When hexagonal Ho₂Ni₁₂P₇ (P6̄) is calculated with r²SCAN, the volume-normalized absorption cross section of a small nanosphere in water (400–700 nm) is 18 μm²/μm³ and the volume-normalized absorption cross section of a small nanosphere in water (700–1350 nm) is 6.3 μm²/μm³.
When orthorhombic Ca₂Zn₃Bi₄ (Cmce) is calculated with r2SCAN+rVV10, the volume-normalized absorption cross section of a small nanosphere in water (400–700 nm) is 10 μm²/μm³ and the volume-normalized absorption cross section of a small nanosphere in water (700–1350 nm) is 3.3 μm²/μm³.